When Mg2Zn4S3Te3 (space group P3m1) is calculated with PBEsol, the elastic constant C13 is 33.94 GPa, the elastic constant C33 is 100.4 GPa, the elastic constant C44 is 14.54 GPa, the Poisson's ratio (Hill average) is 0.334, the longitudinal speed of sound in a polycrystal is 4.271 km/s and the transverse speed of sound in a polycrystal is 2.135 km/s.
We ran HSE06 on Ga4PAsSb2 (space group Pmm2) and found that its volume is 25 Å³ per atom.
We ran r2SCAN on Cd2HgZn3S6 (space group P3m1) ((10-10) in-plane biaxial strain of -1%) and found that its lattice constant c is 19.55 Å, its density is 5.066 g/cm³, its mean distance to the nearest neighbour is 2.387 Å, its shortest distance from Zn to its first shell of neighbours is 2.306 Å, its longest distance from Zn to its first shell of neighbours is 2.401 Å and its strain normal to the (10-10) plane is 1.044 %.
When RbSnH (space group P2_1/m) is calculated with PET-MAD-S 1.6 (machine-learned potential) (remark: without LO-TO splitting), the highest zone-center phonon frequency is 1555 cm⁻¹.
When Cd2SeTe (space group P-4m2) (-2.25% axial strain in the [001] direction) is calculated with HSE06, the calculated smallest direct gap is 1.357 eV, the energy relative to the unstrained cell is 1.277 meV/atom and the uniaxial stress, positive in tension is -0.550 GPa.
When In4Te3S (space group Pm) is calculated with AM05 (remark: doubtful: it includes the strain energy of another functional's geometry), the energy of mixing from InS and InTe in the Pnnm structure is 21.03 meV/atom.
We ran HSE06 on HfPdAl2 (space group P4/mmm) and found that its volume is 17 Å³ per atom.
When IrAg7 (space group Fm-3m) is calculated with LDA, the lowest optical phonon at the zone centre (negative if imaginary) is 87.62 cm⁻¹.